According to rev-vdW-DF2, HfCl4(g) + 2 SiH4(g) → HfSi2(s) + 2 H2(g) + 4 HCl(g) (remark: this method missed its lab check, putting depositions too far uphill) has an electronic contribution to the reaction energy of 3.43 eV, a reaction Gibbs energy at 200 °C with all gaseous species at partial pressures of 1 bar of 1.75 eV, a reaction Gibbs energy at 300 °C with all gaseous species at partial pressures of 1 bar of 1.42 eV and a reaction Gibbs energy at 400 °C with all gaseous species at partial pressures of 1 bar of 1.08 eV.
At the rev-vdW-DF2 level, the reaction Ni(EtCp)2(g) + 1/2 Si2Cl6(g) + 1/2 H2(g) → NiSi(s) + 2 cyclo[C(CHCH3)CHCHCHCH](g) + 3 HCl(g) (remark: this method missed its lab check, putting depositions too far uphill) shows an electronic contribution to the reaction energy of 2.60 eV, a reaction Gibbs energy at 200 °C with all gaseous species at partial pressures of 1 bar of 0.18 eV, a reaction Gibbs energy at 300 °C with all gaseous species at partial pressures of 1 bar of -0.26 eV and a reaction Gibbs energy at 400 °C with all gaseous species at partial pressures of 1 bar of -0.70 eV.